Calculated properties

DFT-r2SCAN gives a neutral O vacancy in barite (BaSO4) (in the oxygen-rich limit) a defect formation enthalpy ΔHf of 3.0 eV.
DFT-r2SCAN predicts that V6Rh27Cd17Zn12Ge (space group Fmm2) has a net spin moment of 0.0 μB per atom.
DFT-r2SCAN gives LiAgAu2Ti2O6 (space group Ama2) a net spin moment of 0.0 μB per atom.
TASK gives HfTa2Co2CuInSn2 (space group P3m1) a TASK-calculated energy separation between the lowest direct gap and the fundamental gap of 0.40 eV.